Formula & Space group & Case & Theory & Result \\
\hline
monoclinic InGa₃Al₆As₆Sb₄ & C2 & - & hybrid DFT (HSE06) & volume per atom 25.9 Å^3/atom \\
tetragonal Ca₂Zn₃Ga₄Al & P4̄m2 & Cd substitutional on Al, 1/4 substitution & DFT-LDA & near-Fermi-level density of states (DOS, window half-width ≈ 0.4 eV) 0.314 states/eV per atom \\
Pb5SnS5Te & Cm & neutral Pb interstitial, 36-atom cell & rev-vdW-DF2 & calculated largest gap near E_F 0.450 eV; calculated highest occupied to lowest unoccupied eigenvalue gap 0.039 eV \\
trigonal sodium sulfite & P3̄ & neutral missing Na atom (site 3 of 3), periodic cell with 36 atoms & optB86b-vdW & total spin magnetic moment of the cell 1 Bohr magnetons; maximum local spin moment 0.195 Bohr magnetons \\
LiBaBi & P4/nmm & - & DFT (PBEsol) & shear modulus (VRH average) 19.05 GPa; VRH-averaged elastic modulus E 47.10 GPa; second-order elastic constant C11 60.48 GPa; second-order elastic constant C12 14.08 GPa; second-order elastic constant C13 18.82 GPa; second-order elastic constant C33 44.86 GPa \\
triclinic YBi₅Sc₂O₁₂ & P1 & - & DFT (PBEsol) & conduction-band effective mass 1.38 m_0 \\
Bi2Si3O9 & P63/m & Rh substituting for Bi, 1 in 4 & r²SCAN+D3(BJ) & calculated largest gap near E_F 2.042 eV; calculated highest occupied to lowest unoccupied eigenvalue gap 2.042 eV \\
cubic ordered Ta₀.₇₅Nb₀.₂₅Ru₃ & Im3̄m & - & PET-MAD-S 1.6 (machine-learned potential) & formation energy from the elements -0.18 eV per atom \\